## Cs2Ni3S4 (Fmmm), neutral S-on-Ni antisite (site 2 of 2), 36-atom cell, from the pure elements
SevenNet-l3i5 (machine-learned potential) results
E_f: 1.84 eV

## MgHfPtZn (F-43m), neutral Hf antisite on the Mg site, 32-atom cell, μi = μi(pure element)
r²SCAN results
E_f: 0.21 eV

## Sc12FeAl3 (P4/mmm), neutral Fe antisite on the Al site (site 2 of 2), 32-atom cell, μi = μi(pure element)
PET-OMat-S (machine-learned potential) results
E_f: 1.76 eV

## Ti6Bi2N (P-3m1), neutral H interstitial, 27-atom cell, μi = μi(pure element)
HSE06 results
remark: doubtful: it includes the strain energy of another functional's geometry
E_f: -0.90 eV

## CaPbSn2O6 (Amm2), neutral interstitial O, 30-atom cell, μi = μi(pure element)
SevenNet-l3i5+D3(BJ) (machine-learned potential) results
E_f: 0.53 eV

## AgNCO (R-3), neutral C vacancy, 24-atom cell, μi = μi(pure element)
GGA-PBEsol results
E_f: 0.54 eV

## MgZn7S4Se4 (P1), neutral Se vacancy (site 2 of 4), 32-atom cell, μi = μi(pure element)
r2SCAN+D3(BJ) results
remark: doubtful: it includes the strain energy of another functional's geometry
E_f: 3.86 eV

## TaNi6Zn (P-6m2), neutral Zn antisite on the Ni site (site 1 of 2), 24-atom cell, μi = μi(pure element)
r²SCAN results
E_f: 0.12 eV